Simulation summary

| crystal | case | functional | remark | result |
|---|---|---|---|---|
| Ni thermal ALD process NiCl₂/O₂/NH₃ on Ni(111) | doses: 10 Pa for 2 s then 100 Pa for 10 s then 100 Pa for 10 s, with 5 s purges | a mean-field microkinetic model on rev-vdW-DF2 (worse than guessing on published processes) | this model missed its lab check; growth may be false or begin too cold, as the functionals may put it too far downhill; may miss an oxide, with no Hubbard U; saturation is unsure, as dense layers rebuild the surface; by-products leave only because the model's crowding weakens their binding; self-limited growth | net Ni growth per cycle (300 °C) 2.1 atoms/nm² |
| thermal ALD of NiSi2 on Si-terminated NiSi2(111) from Ni(CH2CHCH2)Cp, then SiH2I2 | doses: 10 Pa for 2 s then 100 Pa for 10 s, with 5 s purges | a mean-field microkinetic model on r2SCAN+rVV10//rev-vdW-DF2 (worse than guessing on published processes) | this model missed its lab check; growth from the precursor alone may be false; the model has no sink for the precursor's carbon, so any that stays limits growth; some by-products' volatility is assumed; no growth of NiSi2, with solid C favoured; that may be false, as this functional puts deposition too far uphill | net Ni growth per cycle (300 °C) 0.066 atoms/nm²; net Si growth per cycle (300 °C) 0.030 atoms/nm² |
| NiSi grown by thermal ALD on Ni/Si-terminated NiSi(111) with a Ni(EtCp)2 → SiCl₄ → H₂ cycle | doses: 10 Pa for 2 s then 100 Pa for 10 s then 100 Pa for 10 s, with 5 s purges | a mean-field microkinetic model on r2SCAN+rVV10//rev-vdW-DF2 (worse than guessing on published processes) | this model missed its lab check; growth from the precursor alone may be false; the model has no sink for the precursor's carbon, so any that stays limits growth; no growth of NiSi; that may be false, as this functional puts deposition too far uphill | net Ni growth per cycle (100 °C) 0.00 atoms/nm²; net Si growth per cycle (100 °C) 0.00 atoms/nm² |